LaInO (P4/nmm), (100) surface, 8.1 Å film | r2SCAN | surface energy per unit area: 0.7 J/m^2
RuSc$_6$Te$_2$ (P31m, #157) | PBEsol | density of states within about 0.4 eV of the Fermi energy: 0.963 states/eV per atom
ordered Cd$_{0.75}$Hg$_{0.25}$S$_{0.5}$Se$_{0.5}$(11$\bar{2}$0) surface (R3m, #160), thickness t = 10.5 Å | r2SCAN+D4 | computed VBM–CBM gap: 1.4 eV
CoNiSi (Pnma, #62), Cr-on-Si substitution, site fraction 1/8 | vdW-DF3-opt1 (remark: doubtful: the average over energy may be far from the value at the Fermi level itself, and can even change the other way) | density of states within about 0.4 eV of the Fermi energy: 0.830 states/eV per atom
Ge$_{11}$Sn (P31m, #157), Sb-on-Ge substitution (site 3 of 5), site fraction 1/66 | r2SCAN | lattice parameter a: 7.066 Å | cell parameter along the c axis: 6.677 Å | average nearest-neighbor distance at the 4-coordinate dopant site: 2.698 Å | relative variation of the volume per atom: 1.214 %
CuMgP(001) surface (P4/nmm, #129), thickness t = 12.2 Å | HSE06 | computed VBM–CBM gap: 0.9 eV
GeLa$_4$Te$_3$ (Cmmm, #65), As-on-Ge substitution, site fraction 1/4 | rev-vdW-DF2 | density of states within about 0.4 eV of the Fermi energy: 0.435 states/eV per atom
Mg2Ag3In (P-3m1), (10-10) surface, 16.2 Å film | PET-OMAD-S (machine-learned potential) | surface energy per unit area: 0.9 J/m^2
MoS$_8$SnW$_2$ (Pmm2, #25), As-on-S substitution (next to 1 Mo and 2 W), site fraction 1/16 | r2SCAN+D3(BJ) | lattice parameter a: 3.276 Å | b-axis length: 12.05 Å | cell parameter along the c axis: 5.847 Å | average nearest-neighbor distance at the 3-coordinate dopant site: 2.553 Å | relative variation of the volume per atom: -0.138 %
double perovskite AlO$_6$Sr$_2$Ta, Cr-on-Al substitution, site fraction 1/4 | PBEsol+SOC | net spin magnetisation per cell: 2.999 Bohr magnetons | maximum atom-resolved spin moment: 2.603 Bohr magnetons | magnitude of the largest atomic orbital magnetic moment: 0.045 Bohr magnetons
Al$_4$As$_5$Ga$_3$P$_2$ (I$\bar{4}$m2, #119), Zn-on-Al substitution (next to 2 As and 2 P), site fraction 1/8 | r2SCAN+D3(BJ)-ATM | substitution energy E$_{sub}$: 1.4 eV
BaCaMgTe$_3$ (Cmcm, #63), neutral Te monovacancy (6-fold site), cell size N$_{atoms}$ = 36 | rev-vdW-DF2 | computed largest E$_g$ near the Fermi energy: 0.972 eV | computed energy gap between occupied and unoccupied states: 0.972 eV
As$_2$CsMg$_4$P (P4/mmm, #123), neutral interstitial P, cell size N$_{atoms}$ = 32 | HSE06 | computed largest E$_g$ near the Fermi energy: 1.270 eV | computed energy gap between occupied and unoccupied states: 0.000 eV
Ir$_3$Sn$_2$Ti$_2$(11$\bar{2}$0) surface (R3m, #160), thickness t = 11.0 Å | optB88-vdW (remark: doubtful: it includes the strain energy of another functional's geometry) | surface energy per unit area: 1.3 J/m^2
Al$_4$Ru$_5$Ta (P4/mmm, #123), Mn-on-Ru substitution (next to 4 Al, 6 Ru and 4 Ta), site fraction 1/20 | r2SCAN | density of states within about 0.4 eV of the Fermi energy: 0.554 states/eV per atom
HfMgPt$_2$Sr (I$\bar{4}$m2, #119) | r2SCAN | E$_f$: -0.9 eV/atom
Ag$_2$MgSrZn$_2$(11$\bar{2}$0) surface (P$\bar{3}$m1, #164), thickness t = 9.0 Å | r2SCAN | average nearest-neighbor distance: 2.779 Å | slab thickness between the outermost nuclei: 6.767 Å | shortest interatomic contact: 2.593 Å
Ir$_4$Pb$_3$Sn (Imm2, #44) | r2SCAN | density ρ: 15.14 g cm⁻³ | average nearest-neighbor distance: 2.728 Å | lattice parameter a: 4.104 Å | b-axis length: 11.35 Å | cell parameter along the c axis: 7.105 Å | average distance d$_{avg}$ from Sn to the 6 nearest atoms: 2.713 Å
Mn$_6$MoSi$_3$W$_2$ (C2/m, #12) | PBEsol | density of states within about 0.4 eV of the Fermi energy: 0.538 states/eV per atom | Hill-averaged shear modulus G$_H$: 139.8 GPa | E$_{Hill}$: 360.8 GPa | highest zone-center phonon frequency of the computed cell: 353.2 cm⁻¹ | alloy formation enthalpy from the P4/mmm parent compounds WMn$_2$Si and MoMn$_2$Si: 0.234 meV/atom | Voigt-Reuss-Hill Poisson ratio ν$_{VRH}$: 0.290
Ca$_3$Cu$_2$Sb$_4$Zn$_2$ (P$\bar{3}$m1, #164), Ga-on-Zn substitution, site fraction 1/6 | HSE06 | density of states within about 0.4 eV of the Fermi energy: 0.109 states/eV per atom
CrRh$_4$Ti$_5$(101) surface (P4/mmm, #123), thickness t = 11.7 Å | PET-OMat-S (machine-learned potential) | surface energy per unit area: 2.3 J/m^2
Ti2Cr2C3N (R-3m), (11-20) surface, 4.4 Å film | PBEsol | vacuum work function: 4.3 eV
ZrFe4Au (F-43m) | r2SCAN | density of states within about 0.4 eV of the Fermi energy: 0.643 states/eV per atom | spin polarisation near the Fermi level: -43.41 % | maximum atom-resolved spin moment: 2.653 Bohr magnetons
CdI2 (R-3m), sheet, 3 layers | rVV10 | cleaving energy: 0.3 J/m^2